DFT results

| Compound | Symmetry | Case | Method | Calculated energy band gap [eV] | experiment |
|---|---|---|---|---|---|
| tetragonal CsAgCl2 | - | (100) surface, 12.4 Å film | HSE06 hybrid DFT | 3.69 | CsAgCl2 (Cmcm): optical gap 4.38 eV (powder, indirect, microcrystals grown with NaCl additive (Na/Ag = 0.5), Tauc plot) |
| Sc4PtAu2Zn | No. 166 | (11-20) surface, 4.7 Å film | DFT (PBEsol) | 0.00 | - |
| HfNb2Mo | No. 123 | (110) surface, 4.6 Å film | HSE06 hybrid DFT | 0.00 | - |
| ScIrGa | No. 62 | (100) surface, 6.3 Å film | HISS | 0.00 | - |
| MgRh2Bi4 | No. 166 | - | rev-vdW-DF2 | 0.00 | - |
| Ba2MgAu | No. 160 | (11-20) surface, 9.5 Å film | HSE06 hybrid DFT | 0.00 | - |
| Te2PtS6 | C2/m | - | HSE06+D3 | 1.37 | - |
| Fe2Pd8Sb | C2/m | (100) surface, 13.3 Å film | PBEsol+DMFT | 0.00 | - |
| In3Ga3SSe5 | No. 8 | - | HSE06+D3 | 1.58 | - |
| Ca2MgCu4 | I4/mcm | - | HSE06 hybrid DFT | 0.00 | - |
| MgZrSn | No. 129 | (100) surface, 10.2 Å film | r2SCAN meta-GGA | 0.00 | - |
| W2Pd | No. 129 | - | GAM | 0.00 | - |